Simulation summary

According to r²SCAN+U shifted to the HSE06 gap, CaCrO5As in P212121, No. 19 has an onset of direct absorption at 1 per μm of 4.31 eV, a theoretical onset above band gap of 0.67 eV, an onset of direct absorption at 10 per μm of 5.32 eV, a direct absorption at 589 nm of 0.00 per μm and an efficiency of an ideal solar cell 0.5 μm thick by direct absorption of 0.1 %. At the r²SCAN+rVV10 shifted to the HSE06 gap level, Sr(SH)2·2H2O in C2/m, No. 12 shows an onset of direct absorption at 1 per μm of 5.20 eV, a theoretical onset above band gap of 0.24 eV, an onset of direct absorption at 10 per μm of 5.72 eV, a direct absorption at 589 nm of 0.00 per μm and an efficiency of an ideal solar cell 0.5 μm thick by direct absorption of 0.0 %. At the r²SCAN+rVV10 shifted to the HSE06 gap level, C20H20N4 in P-1 shows an onset of direct absorption at 1 per μm of 3.93 eV, a theoretical onset above band gap of 0.07 eV, an onset of direct absorption at 10 per μm of 5.18 eV, a direct absorption at 589 nm of 0.00 per μm and an efficiency of an ideal solar cell 0.5 μm thick by direct absorption of 0.1 %. According to r²SCAN shifted to the HSE06 gap, KDyGe2O6 in C2/c (remark: 4f levels left out) has an onset of direct absorption at 1 per μm of 5.75 eV, a theoretical onset above band gap of 0.31 eV, an onset of direct absorption at 10 per μm of 6.46 eV, a direct absorption at 589 nm of 0.00 per μm and an efficiency of an ideal solar cell 0.5 μm thick by direct absorption of 0.0 %. At the r²SCAN+U shifted to the HSE06 gap level, CoHPO4·H2O in R-3, No. 148 shows an onset of direct absorption at 1 per μm of 5.61 eV, a theoretical onset above band gap of 0.76 eV, an onset of direct absorption at 10 per μm of 7.34 eV, a direct absorption at 589 nm of 0.00 per μm and an efficiency of an ideal solar cell 0.5 μm thick by direct absorption of 0.0 %. According to r²SCAN shifted to the HSE06 gap, SnSrF6 in P312, No. 149 has an onset of direct absorption at 1 per μm of 8.29 eV, a theoretical onset above band gap of 0.25 eV, an onset of direct absorption at 10 per μm of 8.70 eV, a direct absorption at 589 nm of 0.00 per μm and an efficiency of an ideal solar cell 0.5 μm thick by direct absorption of 0.0 %. At the r²SCAN shifted to the HSE06 gap level, K4OsO6 in R-3c shows an onset of direct absorption at 1 per μm of 2.85 eV, a theoretical onset above band gap of 0.07 eV, an onset of direct absorption at 10 per μm of 3.37 eV, a direct absorption at 589 nm of 0.00 per μm and an efficiency of an ideal solar cell 0.5 μm thick by direct absorption of 6.0 %. At the r²SCAN+rVV10 shifted to the HSE06 gap level, Cs3As2Cl9 in P-3m1, No. 164 shows an onset of direct absorption at 1 per μm of 3.24 eV, a theoretical onset above band gap of 0.04 eV, an onset of direct absorption at 10 per μm of 3.52 eV, a direct absorption at 589 nm of 0.00 per μm and an efficiency of an ideal solar cell 0.5 μm thick by direct absorption of 2.5 %. At the r²SCAN+rVV10 shifted to the HSE06 gap level, C13H10Br2N2O in C2/c shows an onset of direct absorption at 1 per μm of 4.52 eV, a theoretical onset above band gap of 0.20 eV, an onset of direct absorption at 10 per μm of 4.56 eV, a direct absorption at 589 nm of 0.00 per μm and an efficiency of an ideal solar cell 0.5 μm thick by direct absorption of 0.0 %. According to r²SCAN+rVV10 shifted to the HSE06 gap, C13H19AlCl2N2 in C2/c, No. 15 has an onset of direct absorption at 1 per μm of 4.66 eV, a theoretical onset above band gap of 0.00 eV, an onset of direct absorption at 10 per μm of 4.68 eV, a direct absorption at 589 nm of 0.00 per μm and an efficiency of an ideal solar cell 0.5 μm thick by direct absorption of 0.0 %. According to r²SCAN shifted to the HSE06 gap, ZnAg2SiS4 in Pc, No. 7 has an onset of direct absorption at 1 per μm of 3.15 eV, a theoretical onset above band gap of 0.20 eV, an onset of direct absorption at 10 per μm of 4.21 eV, a direct absorption at 589 nm of 0.00 per μm and an efficiency of an ideal solar cell 0.5 μm thick by direct absorption of 3.0 %. According to r²SCAN shifted to the HSE06 gap, BaZnC2N4 in Pbca, No. 61 has an onset of direct absorption at 1 per μm of 5.30 eV, a theoretical onset above band gap of 0.31 eV, an onset of direct absorption at 10 per μm of 5.83 eV, a direct absorption at 589 nm of 0.00 per μm and an efficiency of an ideal solar cell 0.5 μm thick by direct absorption of 0.0 %. At the r²SCAN shifted to the HSE06 gap level, GeTe2F12 in Pnnm, No. 58 shows an onset of direct absorption at 1 per μm of 6.70 eV, a theoretical onset above band gap of 0.04 eV, an onset of direct absorption at 10 per μm of 6.89 eV, a direct absorption at 589 nm of 0.00 per μm and an efficiency of an ideal solar cell 0.5 μm thick by direct absorption of 0.0 %. At the r²SCAN+U shifted to the HSE06 gap level, CrLiF4 in P21/c, No. 14 shows an onset of direct absorption at 1 per μm of 5.43 eV, a theoretical onset above band gap of 0.26 eV, an onset of direct absorption at 10 per μm of 7.06 eV, a direct absorption at 589 nm of 0.00 per μm and an efficiency of an ideal solar cell 0.5 μm thick by direct absorption of 0.0 %. At the r²SCAN+U shifted to the HSE06 gap level, MnK2GeF6 in R-3, No. 148 shows an onset of direct absorption at 1 per μm of 5.02 eV, a theoretical onset above band gap of 0.37 eV, an onset of direct absorption at 10 per μm of 5.40 eV, a direct absorption at 589 nm of 0.00 per μm and an efficiency of an ideal solar cell 0.5 μm thick by direct absorption of 0.0 %. At the r²SCAN+rVV10 shifted to the HSE06 gap level, pentaerythritol (C5H12O4) shows an onset of direct absorption at 1 per μm of 7.35 eV, a theoretical onset above band gap of 0.42 eV, an onset of direct absorption at 10 per μm of 8.74 eV, a direct absorption at 589 nm of 0.00 per μm and an efficiency of an ideal solar cell 0.5 μm thick by direct absorption of 0.0 %. At the r²SCAN shifted to the HSE06 gap with spin–orbit coupling level, Bi14MoO24 in P1 shows an onset of direct absorption at 1 per μm of 3.61 eV, a theoretical onset above band gap of 0.13 eV, an onset of direct absorption at 10 per μm of 3.89 eV, a direct absorption at 589 nm of 0.00 per μm and an efficiency of an ideal solar cell 0.5 μm thick by direct absorption of 0.9 %. According to r²SCAN shifted to the HSE06 gap, potassium octafluororhenate(VI) (K2ReF8) in Pnma, No. 62 has an onset of direct absorption at 1 per μm of 5.66 eV, a theoretical onset above band gap of 2.41 eV, an onset of direct absorption at 10 per μm of 7.08 eV, a direct absorption at 589 nm of 0.00 per μm and an efficiency of an ideal solar cell 0.5 μm thick by direct absorption of 0.0 %. According to r²SCAN shifted to the HSE06 gap, Na2OsO7 in P21, No. 4 has an onset of direct absorption at 1 per μm of 3.11 eV, a theoretical onset above band gap of 0.13 eV, an onset of direct absorption at 10 per μm of 3.77 eV, a direct absorption at 589 nm of 0.00 per μm and an efficiency of an ideal solar cell 0.5 μm thick by direct absorption of 2.9 %. According to r²SCAN+U+rVV10 shifted to the HSE06 gap, Ni3(PO4)2·8H2O in C2/m, No. 12 has an onset of direct absorption at 1 per μm of 5.95 eV, a theoretical onset above band gap of 0.31 eV, an onset of direct absorption at 10 per μm of 6.42 eV, a direct absorption at 589 nm of 0.00 per μm and an efficiency of an ideal solar cell 0.5 μm thick by direct absorption of 0.0 %. According to r²SCAN+rVV10 shifted to the HSE06 gap, AlHgTeBr in P3m1, No. 156 has an onset of direct absorption at 1 per μm of 2.90 eV, a theoretical onset above band gap of 0.21 eV, an onset of direct absorption at 10 per μm of 3.20 eV, a direct absorption at 589 nm of 0.00 per μm and an efficiency of an ideal solar cell 0.5 μm thick by direct absorption of 5.2 %. At the r²SCAN+U shifted to the HSE06 gap level, SrCo2(HAsO4)(AsO4)(OH)·H2O in P21/c, No. 14 shows an onset of direct absorption at 1 per μm of 4.81 eV, a theoretical onset above band gap of 0.57 eV, an onset of direct absorption at 10 per μm of 5.98 eV, a direct absorption at 589 nm of 0.00 per μm and an efficiency of an ideal solar cell 0.5 μm thick by direct absorption of 0.0 %. At the r²SCAN shifted to the HSE06 gap level, molybdic anhydride (MoO3) in P63/m, No. 176 shows an onset of direct absorption at 1 per μm of 4.53 eV, a theoretical onset above band gap of 0.21 eV, an onset of direct absorption at 10 per μm of 5.03 eV, a direct absorption at 589 nm of 0.00 per μm and an efficiency of an ideal solar cell 0.5 μm thick by direct absorption of 0.0 %. According to r²SCAN+rVV10 shifted to the HSE06 gap, C11H18Cl2N4OPdS in P-1 has an onset of direct absorption at 1 per μm of 4.72 eV, a theoretical onset above band gap of 0.06 eV, an onset of direct absorption at 10 per μm of 5.21 eV, a direct absorption at 589 nm of 0.00 per μm and an efficiency of an ideal solar cell 0.5 μm thick by direct absorption of 0.0 %.